We ran GGA-PBEsol on layered hexagonal GaN co-doped with 16.7 cat% Ca and 16.7 cat% Sn, held flat (stress-free, one quasi-random Ga32Ca8Sn8N48 cell) (remark: not checked against measurements) and found that its unit-cell edge length a is 3.497 Å and its lattice constant c is 4.698 Å.

When adsorbed SiH3CH3 splitting into adsorbed CH3 and adsorbed SiH3 on the Si-terminated (111) facet of CoSi2, precovered with 6.3 CH2CHCH2 nm⁻² (1.12 nm² cell) is calculated with rev-vdW-DF2 (remark: this method missed its lab check on clean surfaces' barriers; the barrier may be too high, as the path starts above the reactants' lowest state; a structure isn't fully relaxed; the surface itself rearranges; the layer rearranges into a higher form than its reference, and a lower one may exist; the search may have missed a lower arrangement of the layer; the barrier may be too low, as DFT didn't follow the whole path), the E_a,app (from the gas-phase reactant) is 2.97 eV.

When a 2-atom Ni cluster on monolayer MoTe2 (lowest heaped or upright form) is calculated with r2SCAN+rVV10 (remark: an atom lies within the surface), the shortest Ni-Ni distance in the cluster is 2.21 Å, the minimum distance to surface Te atoms is 2.35 Å, the q_B(cluster) is -0.58 e, the net Hirshfeld spin moment of the cluster is 0.0 Bohr magnetons and the binding energy of the cluster to the surface, relative to the free cluster in the same frozen geometry (positive if bound) is 5.10 eV.

We ran binary-encounter-Bethe (BEB) theory on G0W0 levels//ωB97X-D3(BJ) on gaseous Zn(OSiMe3) (name: (trimethylsiloxo)zinc) (remark: this method missed its lab check) and found that its peak electron-impact TICS is 17.9 Å².

When a dangling bond on twofold Si-coordinated N with F added near the Si3N4/Si(001) interface (1.4 Å into the amorphous Si3N4 from interface 2) is calculated with r²SCAN (remark: one site in one model; shallow levels aren't counted; a lower structure may be missing), the single stable charge state over the full range of E_F in the Si gap is 0.00 e.

We ran LAK ΔSCF on r2SCAN geometries on an N atom (bonded to 5 Ti at 2.05 to 2.10 Å; 2.2 Å from the defect's centre; 4.2 Å into the electrode from the electrode's outer plane) at a Ti vacancy (4.2 Å into the electrode from the electrode's outer plane) in a stack of monoclinic HfO2(010) between TiN(001) electrodes with 3.7 more O per nm² (remark: atoms' shifts narrowly missed their lab check; one small model of the interface) and found that its N 1s CEBE (zero at E_F, scale calibrated to one measured line) is 396.48 eV and its ΔE_B(N 1s) relative to the electrode-interior average without the defect is -0.62 eV.

When an O atom (bonded to 3 Ga; 3.42 Å from the defect) at an O vacancy (charge +2; the missing O was bonded to 3 Ga; nearest metals Ga at 1.6 Å, Ga at 2.2 Å, Ga at 2.6 Å, Ga at 3.3 Å and Ga at 3.4 Å) in amorphous oxide of Ga and Zn in the atomic ratio 5:1 is calculated with r²SCAN (remark: not checked against measurements; a learned potential made the glass; includes a lasting rearrangement of the glass; without the cell's charged background, about 0.2 eV higher per unit of positive charge; with the core hole its sign may differ), the initial-state ΔBE(O 1s) vs. the O mean in the defect-free film is -0.40 eV and the initial-state O 1s core-level binding energy shift relative to the same atom in the defect-free structure is -0.17 eV.

We ran HSE on a Tc dopant on a Zr site in m-ZrO2 (net spin 1 μB at charge -4 and 0 μB at charge -5) (remark: one charge is never the lowest (negative U); the host also self-traps holes; such energies were too low in their lab check) and found that its vertical optical emission energy, defect to valence band, charge -5 before capture is 4.01 eV.

When a C atom (bonded to H and 2 C, and to Ta of the surface; one of 2 alike) of intact adsorbed thiophene on distorted, bare (100) slab of cubic TaN (coverage 0.65 per nm²) is calculated with RPBE ΔSCF on r2SCAN+rVV10 geometries (remark: not checked against measurements; the thin slab distorts; the surface is metastable, as it has a lower form; the slab is probably too thin, so it may be 0.4 eV off), the core-level C 1s binding-energy shift (relative to C bonded to H and 2 C in gaseous thiophene, after adding the adsorbate-free surface's work function) is -2.44 eV.

We ran B2GP-PLYP-D3(BJ)//ωB97X-D3(BJ) on the gas-phase dissociative ionization e⁻ + PdH(hfac) → Pd(hfac)⁺ + H + 2 e⁻ (hfac: hexafluoroacetylacetonato) (remark: not checked against measurements) and found that its thermochemical threshold at 0 K is 10.94 eV.

When a Mn dopant on an In site in c-In2O3 (C2-symmetric In site, charge +1, 3 unpaired electrons, no free-carrier scattering, 1e20 defects/cm³) is calculated with PBEsol (partly with r2SCAN force constants) + T-matrix and Boltzmann transport (remark: the same calculation in r2SCAN missed its lab check on dopants that give free carriers; the defect's scattering is probably a little low; leaves out scattering by the defect's spin or reorientation), the κ_L (300 K, boundary MFP 20 nm) is 3.36 W/(m·K), the κ_L (300 K, boundary MFP 100 nm) is 5.58 W/(m·K) and the κ_L (300 K, boundary MFP 1000 nm) is 9.40 W/(m·K).

We ran GGA-PBEsol on diffusion of the interstitial C along the coincidence interface of C54 TiSi2(001) with Ru(0001) (matched at 1:3 surface cells, rotated by 29.9°, Ru strained by 2% and 1.4%, with a the shortest axis and c the longest) (remark: the same calculation in r2SCAN missed its lab check; an idealized interface) and found that its E_m along [110] is 1.31 eV, its E_m in the plane, perpendicular to [110] is 1.50 eV, its lowest-direction migration energy relative to bulk is 0.36 eV and its migration barrier in the easiest direction minus the bulk's, plus the segregation energy is -0.32 eV.

When the F_O defect in a-In-Ga-O (In/Ga = 2/1) (mean over sites) is calculated with r2SCAN + transition-state theory (remark: a learned potential made the glass; not checked against measurements; a lower hop is often missed; one hop doesn't show how mobile it is), the log10 of the F jump frequency per second via the lowest-barrier path, q = +1, at 100 °C is -5.8, the log10 of the F jump frequency per second via the lowest-barrier path, q = +1, at 250 °C is -0.3 and the log10 of the F jump frequency per second via the lowest-barrier path, q = +1, at 400 °C is 2.7.

When a single adatom of Ti at a step of type A (square microfacet) on Cu(111) is calculated with transition-state theory on r2SCAN+rVV10 (remark: this method missed its lab check on barriers; the adatom is metastable, as it's lower once it enters or rearranges the surface), the rate constant k(25 °C) per path for hops along the step's lower edge is 5.4e+09 s⁻¹, the rate constant k(100 °C) per path for hops along the step's lower edge is 1.7e+10 s⁻¹ and the rate constant k(250 °C) per path for hops along the step's lower edge is 5.9e+10 s⁻¹.

When a Hf atom (in C2H7Cl2HfN2; bonded to 2 N and 2 Cl, and to 2 O of the surface) of the adsorbed product of the step O-HfCl3* + Me2NNH2 → O-HfCl2(NHNMe2)* + HCl (earlier: HfCl4 binds at O-H and loses Cl as HCl) on α-cristobalite SiO2(101) with 4.9 single silanols per nm² (coverage 0.61 per nm²) is calculated with HSE06 ΔSCF on r2SCAN+rVV10 geometries (remark: its lab check passed, but had no case like this; its calibration, in a metal, may not carry over; the product may have lower forms; less sure for a transition metal in a compound), the binding energy E_b of the hafnium 4f7/2 level with respect to the vacuum level of the surface without adsorbates (calibrated to one measured line) is 22.34 eV.

We ran ωB97X-D3(BJ) on the prereaction complex for the insertion Ti(CH3)Cl3(g) + SiCl2(g) → Ti(SiCl3)(CH3)Cl2(g) (singlet) and found that its Ti-Cl bond length (bond that breaks during the reaction) is 2.61 Å, its Mayer bond order (MBO) of the Ti–Cl bond cleaved during the reaction is 0.41, its Ti-Si bond distance (bond that forms during the reaction) is 3.17 Å, its Mayer bond order for the titanium–silicon bond established in the course of the reaction is 0.05, its Si-Cl bond distance (bond that forms during the reaction) is 2.21 Å and its Mayer bond order for the silicon–chlorine bond established in the course of the reaction is 0.86.

We ran rev-vdW-DF2 on an ordered monolayer of the alcohol C10H5F17O (R-OH → RO* + ½ H2, R = 1H,1H,2H,2H-perfluorodecyl) on bare Ag(111) (2.78 molecules per nm², 1 per cell) (remark: this kind of calculation missed its lab check) and found that its d_SAM (top uncoated-surface atom to top adsorbate atom, excl. H) is 11.6 Å.

We ran PW6B95-D3(BJ)//ωB97X-D3(BJ) on the gas-phase ligand exchange GeH4 + Al(N(CH3)2)3 → GeH3N(CH3)2 + AlH(N(CH3)2)2 (remark: not checked against measurements; the saddle lies below the separated products) and found that its Δ‡H at 298 K (singlet PES, referenced to separated reactants) is 46.1 kJ mol⁻¹.

We ran LAK on r2SCAN geometries on a Zn atom (bonded to 4 O; 3.27 Å from the defect) at an O vacancy holding one H (charge -1; as H on metal; the missing O was bonded to 2 In and 2 Zn; nearest metals Zn at 1.8 Å, Zn at 1.9 Å, In at 2.4 Å, In at 3.1 Å and Zn at 3.5 Å) in amorphous InGaZnO_x (In/Ga/Zn molar ratio 2/1/3) (remark: such values missed their lab check; a learned potential made the glass; the structure isn't a minimum in HSE06; it may ionize in a larger cell; metals trap two of the electrons, and in HSE06 such forms are almost never as stable as charge +1) and found that its C_Q(⁶⁷Zn) is 22.3 MHz.

When the gas-phase dissociative ionization e⁻ + NbF4(OiPr) → NbF3(OiPr) + F⁺ + 2 e⁻ is calculated with r2SCAN-D4//ωB97X-D3(BJ) (remark: not checked against measurements), the thermochemical threshold at 0 K is 23.11 eV.

We ran r²SCAN on a Ga dangling bond (backed by three As) with added OH near the interface of HfO2 on GaAs(110) (0.9 Å into the GaAs from interface 2, the lower (110) face of GaAs against HfO2) (remark: one site in one model; shallow levels aren't counted; a lower structure may be missing; the passivant also bonds to other atoms) and found that its stable charge state across the GaAs band gap is 0.00 e.

When the aqueous deprotonation reaction [Ce(C6H6O7)(H2O)6]⁺ → [Ce(C6H5O7)(H2O)6] + H⁺ (ligand, in any protonation state: citrate) is calculated with LC-ωPBE-D3(BJ)/SMD//B3LYP-D4 with no outer waters and a literature proton hydration energy (remark: the same calculation in ωB97M-V/SMD missed its lab check; the method's mean absolute error on like measurements is 4.1 log units), the ionisation constant pKa at 25 °C is 5.7.

When the 12 O atoms (those within 4 Å of the defect) at an O vacancy holding one H (charge +1; as H on metal; the missing O was bonded to 3 In; nearest metals In at 2.0 Å, In at 2.3 Å, In at 3.4 Å, In at 3.6 Å and In at 3.8 Å) in amorphous oxide of In and Zn in the atomic ratio 2:1 is calculated with r²SCAN (remark: not checked against measurements; a learned potential made the glass; without the cell's charged background, about 0.2 eV higher per unit of positive charge), the average defect-induced change in the initial-state O 1s binding energy of the same atoms is -0.01 eV.

We ran HISS on near-interface C_O plus H in an a-Al2O3/a-InGaZnO4 stack (1.2 Å into the amorphous InGaZnO4 from interface 1) (remark: one site in one model; includes a wider rearrangement of the stack; not checked against measurements) and found that its binding energy with respect to atomic H (positive = exothermic binding), q = +4 → +4 is 1.33 eV and its binding energy with respect to atomic H (positive = exothermic binding), q = +3 → +3 is 3.48 eV.

We ran PBEsol on r2SCAN geometries on Ge_i in amorphous Ta2O5 (charge +1, Fermi level at mid-gap, mean over cells' lowest sites) (remark: not checked against measurements; a learned potential made the glass; charge or spin leaves the guest in some cells) and found that its E_sol vs. bulk Ge is 0.61 eV and its solution energy referenced to the isolated Ge atom is -3.54 eV.

When the band of the symmetric N-H stretch of weakly hydrogen-bonded NH2 bonded to Si (one mode per cell) at the reacting site before the step N-H* + HfCl4 → N-HfCl3* + HCl on amorphous Si3N4 surface terminated with 4.3 NH2 and 4.3 NH groups per nm² (1.2 nm² cell) is calculated with GGA-PBEsol (remark: such values missed their lab check in r2SCAN+rVV10; one small patch, and a learned potential made the glass), the harmonic wavenumber is 3313 cm⁻¹.

When interstitial H in amorphous In-Si oxide (In:Si = 5:1) (155-atom sample no. 2) is calculated with r²SCAN (remark: a learned potential made the glass; not checked against measurements), the average relative energy across all O sites, with the most stable configuration found as zero, charge +1 is 0.99 eV and the standard deviation of the O-site energies, all sites, +1 charge state is 0.45 eV.

We ran rev-vdW-DF2 on the band of the antisymmetric Ru-O stretch of O bonded to three Ru and Ti (one mode per cell) at the reacting site after the step TiCl4 → TiCl3* + Cl* on Ru(0001) covered by a quarter monolayer of hcp-hollow O in a (2×2) structure (1.0 nm² cell) (remark: the product may have lower forms) and found that its d_avg of the bonds involved in the stretching mode is 2.169 Å.

When a complex of a B dopant on a Ga site and a Sc dopant on a Ga site in wurtzite GaN (in its lowest form at each charge) is calculated with r²SCAN (remark: one charge would lose its carrier to a band; not checked against measurements), the transition level ε(+1/0) measured from the VBM is -0.02 eV, the pressure coefficient of ε(+1/0) − E_V is -43 meV/GPa and the d(E_C − E_T)/dp, +1/0 level is 79 meV/GPa.

When a surface Al atom (bonded to 3 O, and to O of the adsorbate; 0.2 Å below the adsorbate-free surface's top heavy atom) beside intact adsorbed EtOH on bare, unpassivated amorphous Al2O3 (coverage 0.90 per nm²) is calculated with r2SCAN+rVV10 (remark: one small patch, and a learned potential made the glass; at best metastable, as a reacted form is lower), the Al-O bond length (min) is 1.70 Å, the Al-O bond length (max) is 1.80 Å and the Al–O bond length to the adsorbate is 1.91 Å.

We ran LDA on r2SCAN+rVV10 geometries on (111)-oriented polar orthorhombic Hf0.5Zr0.5O2 (space group Pca2_1) between short-circuited (0001)-oriented ruthenium electrodes (6 cation planes thick, ordered alloy, hcp Ru strained to fit the film, abrupt single-domain model, polarization counted from cubic fluorite, with Ge in place of all the outermost cations at its top interface, polarized away from the top interface) (remark: not checked against measurements) and found that its out-of-plane electric field in the film (negative when opposite to the polarization) is -2.7 MV/cm.

We ran LDA on Ga:Hf0.5Zr0.5O2 in the antipolar Pbca phase, 12.5 cation% Ga, with compensating V_O on 3.12% of O sites (clamped to the polar phase's (001) plane at 0% biaxial strain, in its own lowest orientation, one quasi-random Hf14Zr14Ga4O62 cell) (remark: not checked against measurements) and found that its energy relative to the polar orthorhombic Pca2_1 film is 16.8 meV per formula unit.